DFT results

Within PBEsol on r2SCAN+rVV10 geometries, rock-salt MgO with 2 Sc for Mg and 1 Mg vacancy in 16 formula units (lowest arrangement found, stress-free, space group Fmm2, pseudocubic axes a ≤ b ≤ c) (remark: not checked against measurements) is found to have an average magnesium Born charge along a of 2.00 e, a mean Born charge of magnesium in the b direction of 2.00 e, a mean magnesium Born dynamical charge along c of 2.00 e, an average scandium Born charge along a of 3.50 e, a mean Born charge of scandium in the b direction of 3.50 e and a mean scandium Born dynamical charge along c of 3.48 e.